We ran r2SCAN+U on tetragonal HfCrF6 (space group I4/mmm, #139) and found that its total magnetic moment per atom is 0.0 μB per atom.
We ran r²SCAN on Cu3P (space group P-3m1) and found that its real part of the dielectric function at 633 nm is 2.2 and its imaginary dielectric function ε2(633 nm) is 26.
We ran r²SCAN on hexagonal InCu3Ni2 (space group P6/mmm, #191) and found that its second-order elastic constant C11 is 237 GPa, its second-order elastic constant C12 is 126 GPa, its second-order elastic constant C13 is 86.6 GPa, its second-order elastic constant C33 is 268 GPa and its second-order elastic constant C44 is 49.2 GPa.
When Na2NbF7 (space group C2/c) is calculated with r²SCAN, the volume is 13 Å³/atom.